Computed values

Crystal, System, Method, Remark, Dispersion (1 s.d.) of oxygen 1s core-level shifts among 24 sites [eV]
low-density a-InGaZnO₄ (ρ = 5.24 g/cm³), O atom (of those within 4 Å) whose 1s level changes most at an O vacancy holding one H (charge +1), LAK ΔSCF on r²SCAN geometries, not checked against measurements; a learned potential made the glass; some sites aren't minima in HSE06; some sites include a lasting rearrangement of the glass, 0.52